Simulation summary

crystal	system	theory	remark	magnitude of the doping-induced change in the vacuum-level step [eV]
isolated slab with 6 metal-atom layers built from bulk P42/nmc ZrO2 in the (101) orientation	indexed on a 3.6 × 3.6 × 5.2 Å cell, with 2 H2O taken up on each face, doped with 1 Ti for Zr per 45 Å² cell, dopants in the middle layers	LDA on r²SCAN+rVV10 geometries	not checked against measurements; sensitive to the arrangement of H	0.02